Simulation summary

According to hybrid DFT (HSE06), Ag2Pd3Zn (P4/mmm) has a formation energy of -0.37 eV per atom.